Calculated properties

Compound  Symmetry  Theory  Result
C10H9Br4N3Pt  P21/m, No. 11  r²SCAN+rVV10  conduction-band effective mass 0.49 m_e
K2AuAlCl6  C2  r²SCAN+rVV10 shifted to the HSE06 gap  long-wavelength index of refraction 1.63; high-frequency dielectric constant ε_∞ 2.66; real refractive index (589 nm) 1.65; optical anisotropy Δn in the long-wavelength limit 0.089; double refraction for 589 nm light 0.095; V-number 44
C2 Cl5 La4  Immm, No. 71  r²SCAN+rVV10  La 5d contribution to N(E_F) in states per eV per La atom 0.42; La 4f contribution to N(E_F) in states per eV per La atom 0.034; C 2p contribution to N(E_F) in states per eV per C atom 0.013; Cl 3p contribution to N(E_F) in states per eV per Cl atom 0.027
Rb4LiPu3O12  Fmm2  r2SCAN  magnetic moment 0.00 Bohr magnetons per atom
Hf-Mo-Sn compound Hf2MoSn  P4/mmm, No. 123  r2SCAN  ρλ along the worst axis 22.0 ×10⁻¹⁶ Ω m²
CuC3N3H4Br  P-1, No. 2  r²SCAN+rVV10  bulk modulus 25 GPa
Ba1 Cs2 O6 Se2  R-3m, No. 166  r²SCAN shifted to the HSE06 gap  long-wavelength index of refraction 1.73; high-frequency dielectric constant ε_∞ 2.98; real refractive index (589 nm) 1.75; optical anisotropy Δn in the long-wavelength limit 0.108; double refraction for 589 nm light 0.116; V-number 41
Hf3ZrCN3  Pm-3m  r2SCAN  elastic shear modulus 185 GPa; Young modulus 452 GPa; Poisson's ratio 0.22; D_calc 11.8 g/cc; bulk modulus 270 GPa; A^U 0.15
Ca-Y-Mg compound Ca5YMg4  Pmmm, No. 47  r2SCAN  EFG tensor eigenvalue V_zz for Y 3.11 ×10²¹ V/m²; EFG asymmetry parameter η at the Y site 0.24
HfFeRuGa  I-4m2  r2SCAN  magnitude of the Ga quadrupole coupling constant 0.996 MHz; position of the highest-frequency peak in the gallium NQR spectrum 0.516 MHz
Sc-Rh-Pd-Ga compound Sc4Rh2PdGa  R-3m, No. 166  r2SCAN  shortest Sc–Pd bond length 2.81 Å; shortest Sc–Rh bond length 2.81 Å; shortest Sc–Ga bond length 2.84 Å
C5H2S4  P212121  r²SCAN+rVV10  mean C Bader volume 11.0 Å³; mean H Bader volume 6.0 Å³; mean S Bader volume 25.0 Å³
S1 Se1 Si1  Ima2, No. 46  r2SCAN  band gap E_g neglecting spin-orbit coupling (r2SCAN) 2.57 eV
LaRh3SnB (lanthanum rhodium tin boride)  Cmcm, No. 63  r2SCAN  DOS at E_F with SOC 0.36 per eV per atom
Na3MnIn3S8 (sodium manganese indium sulfide)  R-3m, No. 166  r2SCAN  mean Na Bader volume 9.4 Å³; mean Mn Bader volume 9.6 Å³; mean In Bader volume 15.0 Å³; mean S Bader volume 29.7 Å³
La-Cu-Ga compound LaCu4Ga  Cmmm, No. 65  r2SCAN  magnitude of the Ga quadrupole coupling constant 7.58 MHz; position of the highest-frequency peak in the gallium NQR spectrum 4.08 MHz